| Compound | System | Functional | Remark | Reaction energy (each species adsorbed separately) [eV] |
|---|---|---|---|---|
| reaction Ru(cymene)(chd)* + O* → Ru(cyclo[CH2CHCHCHCHCH])(cymene)* + OH* on Ru(0001) | chd: 1,3-cyclohexadiene, cymene: p-cymene | optB88-vdW//rev-vdW-DF2 | this method puts whole depositions too far uphill | -1.59 |